Computed values

Calculations on the neutral V_Te defect (next to 3 Mo) in trigonal ordered Mo₀.₅W₀.₅STe (space group P3m1, trigonal) (24-atom supercell, referenced to the pure elements) with MACE-MPA-0+D3(BJ) (machine-learned potential) yield a defect formation energy of 1.9 eV.
Calculations on the neutral Co_Rh defect in rhombohedral RhCo (space group R3̄m, rhombohedral) (32-atom host supercell, Rh-rich regime) with RPBE (remark: doubtful: it includes the strain energy of another functional's geometry) yield a defect formation energy of -0.2 eV.
With DFT-PBE, we obtain for the neutral V_P defect in cubic ordered InAs₀.₂₅P₀.₇₅ (space group P4̄3m, cubic) (32-atom supercell, referenced to the pure elements) a defect formation energy of 2.5 eV.
Calculations on a neutral N vacancy (next to 6 Sc) in YSc2In2N5 (space group R3m) (30-atom cell, from the pure elements) with vdW-DF-cx (remark: doubtful: it includes the strain energy of another functional's geometry) yield a defect formation energy of 4.3 eV.